DFT results

non-crystalline InGaZnO₄ formed by cooling at 270 kelvin per picosecond, H atom (neighbours Ga at 1.61 Å (which has 3 O), Ga at 1.75 Å (4 O); nearest O at 2.67 and 2.72 Å) at an O vacancy holding one H (charge +1; as H on metal; the missing O was bonded to 1 In and 2 Ga; nearest metals Ga at 1.8 Å, Ga at 2.0 Å, In at 2.5 Å, In at 3.2 Å and Zn at 3.2 Å) | LAK on r²SCAN geometries (remark: such values missed their lab check, which had only other elements; a learned potential made the glass; includes a lasting rearrangement of the glass) | ²H C_Q 0.091 MHz | electric field gradient asymmetry parameter 0.30
amorphous In-Ga-Zn-O (In:Ga:Zn = 1:3:2), H atom (neighbours Ga at 1.57 Å (which has 3 O); nearest O at 2.48 and 2.65 Å) at an O vacancy holding one H (charge -1; as H on metal; the missing O was bonded to 1 In and 3 Ga; nearest metals Ga at 1.8 Å, Ga at 2.2 Å, In at 2.2 Å, Ga at 2.4 Å and Ga at 3.0 Å) | LAK on r²SCAN geometries (remark: such values missed their lab check, which had only other elements; a learned potential made the glass; metals trap two of the electrons, and in HSE06 such forms are almost never as stable as charge +1; includes a lasting rearrangement of the glass) | ²H C_Q 0.077 MHz | electric field gradient asymmetry parameter 0.06
amorphous In-Ga-Zn-O (In:Ga:Zn = 2:1:1), H atom (neighbours Ga at 1.69 Å (which has 4 O), Ga at 1.71 Å (4 O); nearest O at 2.48 and 2.50 Å) at interstitial H (charge -1; as H on metal; nearest metals Ga at 1.7 Å, Ga at 1.7 Å, Ga at 2.8 Å, Ga at 3.1 Å and Zn at 3.3 Å) | HSE06 on r²SCAN geometries (remark: such values missed their lab check, which had only other elements; a learned potential made the glass; usually not the lowest form at this charge) | ²H C_Q 0.075 MHz | electric field gradient asymmetry parameter 0.32
amorphous In-Ga-Zn-O (In:Ga:Zn = 2:1:2), H atom (neighbours Ga at 1.69 Å (which has 4 O), Zn at 1.69 Å (4 O); nearest O at 2.53 and 2.72 Å) at an O vacancy holding two H (charge 0; as two H on metals; the missing O was bonded to 2 In, 1 Ga and 1 Zn; nearest metals Zn at 1.9 Å, In at 2.2 Å, Ga at 2.3 Å, In at 2.6 Å and Zn at 3.1 Å) | LAK on r²SCAN geometries (remark: such values missed their lab check, which had only other elements; a learned potential made the glass; includes a lasting rearrangement of the glass) | ²H C_Q 0.083 MHz | electric field gradient asymmetry parameter 0.13
amorphous In-Ga-Zn-O (In:Ga:Zn = 2:2:1), H atom (of a hydroxyl; nearest O at 0.991 and 1.67 Å; its O has In at 2.08 Å (which has 5 O), In at 2.13 Å (6 O)) at interstitial H (charge -1; as a hydroxyl; nearest metals Ga at 2.4 Å, In at 2.6 Å, In at 2.6 Å, In at 2.6 Å and In at 2.9 Å) | HSE06 on r²SCAN geometries (remark: such values missed their lab check, which had only other elements; a learned potential made the glass; it may ionize in a larger cell; metals trap two of the electrons, and in HSE06 such forms are almost never as stable as charge +1) | ²H C_Q 0.208 MHz | electric field gradient asymmetry parameter 0.06
amorphous oxide of In and Zn in the atomic ratio 1:2, H atom (neighbours Zn at 1.72 Å (which has 3 O), Zn at 1.98 Å (4 O), In at 2.06 Å (4 O); nearest O at 2.67 and 2.74 Å) at an O vacancy holding one H (charge -1; as H on metal; the missing O was bonded to 1 In and 2 Zn; nearest metals Zn at 1.8 Å, Zn at 2.0 Å, In at 2.2 Å, In at 3.2 Å and Zn at 3.3 Å) | LAK on r²SCAN geometries (remark: such values missed their lab check, which had only other elements; a learned potential made the glass; it may ionize in a larger cell; metals trap two of the electrons, and in HSE06 such forms are almost never as stable as charge +1; the sign means little, as η is near 1) | ²H C_Q -0.038 MHz | electric field gradient asymmetry parameter 1